formula & symmetry & case & theory & lowest zone-center optical phonon frequency (negative if imaginary) [cm-1] \\
\hline
GaSe & - & sheet, +3% uniaxial strain in its plane, at right angles to a shortest lattice vector, other dimensions held & MACE-MPA-0 (machine-learned potential) & 54.89 \\
PbSnSTe & P4/mmm & - & PET-OMat-S (machine-learned potential) & -129.7 \\